First-principles data

Crystal & Space group & Case & Functional & Bulk modulus [GPa] & experiment \\
\hline
TiBeB & Cmcm, #63 & - & DFT (PBE) & 127 & - \\
YSn2 & Cmcm, #63 & - & r2SCAN meta-GGA & 63 & - \\
SrZrN2 & R-3m, #166 & - & r2SCAN meta-GGA & 162 & - \\
Ni3GaAl & R-3m, #166 & - & r2SCAN meta-GGA & 185 & - \\
Mg11Bi8 & P-3m1, #164 & - & r²SCAN+rVV10 & 35 & - \\
RbNaCrO4 & P3, #143 & - & r2SCAN meta-GGA & 34 & - \\
BaCaMg4P4 & P-3m1, #164 & - & r2SCAN meta-GGA & 58 & - \\
Er2Be6O9 & C2 & - & DFT (PBE) & 149 & - \\
ErCo2B2 & Fddd, #70 & - & DFT (PBE) & 179 & - \\
ZrCo2Si2 & I4/mmm & - & r2SCAN meta-GGA & 200 & - \\
ReCoOs & Ama2 & - & r2SCAN meta-GGA & 337 & - \\
Y2Pd2Pb & P4/mbm, #127 & - & r2SCAN meta-GGA & 90 & - \\
Rh2ZrGa & I4/mmm & - & DFT (PBE) & 181 & - \\
Ac2AgIn & Fm-3m, #225 & - & r2SCAN meta-GGA & 45 & - \\
CsLiHfSe2S & Cmcm, #63 & - & r2SCAN meta-GGA & 35 & - \\
GdBeSi & P-6m2, #187 & - & r2SCAN meta-GGA & 93 & - \\
BeHfO3 & R-3c, #167 & - & r2SCAN meta-GGA & 222 & - \\
La3Mo4O16F & P-1, #2 & - & r²SCAN+rVV10 & 66 & - \\
Tl4Ge3Te8 & C2 & - & r²SCAN+rVV10 & 22 & - \\
TlTaO3 & P4mm, #99 & - & r2SCAN meta-GGA & 67 & - \\
TiB2 & I41/amd & - & r2SCAN meta-GGA & 267 & TiB2 (P6/mmm): bulk modulus 237 GPa \\
LuHS & P-6m2, #187 & - & r2SCAN meta-GGA & 104 & - \\
NiPtHg4 & P4/mmm, #123 & - & r2SCAN meta-GGA & 93 & - \\
Li17Sn2Ge & R-3m, #166 & - & r2SCAN meta-GGA & 22 & - \\
BaAgPb & P63/mmc & - & r2SCAN meta-GGA & 34 & - \\
LiTlPo & Pnma, #62 & - & r²SCAN+rVV10 & 25 & - \\
OsRhBeSi & I4/mmm, #139 & - & r2SCAN meta-GGA & 271 & - \\
ScNi2Al5 & I4/mmm, #139 & - & r2SCAN meta-GGA & 116 & - \\
NaSc2TaC2 & P63/mmc, #194 & NM calculation & r2SCAN meta-GGA & 71 & - \\
Tl2HgO2 & C2/m, #12 & - & r²SCAN+rVV10 & 29 & - \\
La8(CN2)11I2 & C2/m, #12 & - & r²SCAN+rVV10 & 48 & - \\
Au2Sn2Bi & P63/mmc, #194 & - & r2SCAN meta-GGA & 77 & - \\